Mg4HfSnO8 (space group F-43m, no. 216), bismuth substitutional on tin (BiSn), 1 out of 4
functional: r2SCAN+D3(BJ)
net spin magnetization integrated over the cell: 1 Bohr magnetons
highest spin magnetic moment among all atomic sites: 0.187 Bohr magnetons

In2Ga3PSb4 (space group Cm), neutral Sb vacancy (next to 3 Ga and 1 In), 30-atom cell
functional: LDA
remark: doubtful
net spin magnetization integrated over the cell: 0.274 Bohr magnetons
highest spin magnetic moment among all atomic sites: 0.059 Bohr magnetons